Experiment gives LiF (Fm-3m) at ambient pressure a band gap of 14.2 eV (single crystal, direct). Calculations on LiF in Fm-3m, cubic (pressure: 7.5 GPa) with GGA-PBE yield a calculated electronic band gap of 9.45 eV.